Computed values

Compound, Case, Method, Remark, C_Q(¹⁷O) [MHz]
am-InGaZnO4, "O atom (bonded to 2 In, 1 Ga and 1 Zn; 2.88 Å from the defect) at an O vacancy (charge 0; the missing O was bonded to 3 In and 1 Ga; nearest metals Ga at 1.8 Å, In at 2.0 Å, In at 2.3 Å, In at 2.6 Å and Ga at 3.6 Å)", LAK on r²SCAN geometries, such values missed their lab check; a learned potential made the glass; it may ionize in a larger cell, 4.15